First-principles data

| Crystal | Space group | Case | Theory | Result | measured |
|---|---|---|---|---|---|
| high quartz (SiO2) | - | -0.75% uniaxial strain along [1-100] | PBEsol | conduction-band effective mass 0.52 m₀ | SiO2 (amorphous): electron mass = 0.5 m_e (film, tunnelling effective mass, thermally grown thin oxide, Fowler-Nordheim tunnelling) |
| Ga2B2N3As | Pmm2 | on the lattice of Al2B2N3As | optB88-vdW | theoretical VBM–CBM gap 1.19 eV | - |